Task: estimate the PBEsol result for zinc-blende MgSe.
Answer: maximum zone-centre vibrational frequency of the computational cell 270.7 cm-1

Q: What does r2SCAN give for rhombohedral Ge4N8SiZr (R3m)?
A: The effective mass of electrons is 0.25 m0.